First-principles data

r2SCAN shifted to the HSE06 gap with spin–orbit coupling predicts that HgCd2Te3 (Cmc21) has a theoretical absorption onset energy minus bandgap of 0.00 eV, a photon energy at which the direct absorption coefficient reaches 10 μm⁻¹ of 2.17 eV, an absorption coefficient at 589 nm from direct transitions of 7.2 per μm and a maximum theoretical PV efficiency for a 0.5-micrometer-thick absorber (direct absorption only) of 22.7 %. r2SCAN predicts that Zr6In2ON (I4/mmm) has a plasma frequency of 2.57 eV, an rms electron group velocity at EF of 2.36 ×10⁵ m/s, a ρ0λ product of 19.9 ×10⁻¹⁶ Ω m², an ωp,min of 2.56 eV, a largest principal value of ωp of 2.58 eV and a ρλ along the most favorable axis of 19.0 ×10⁻¹⁶ Ω m².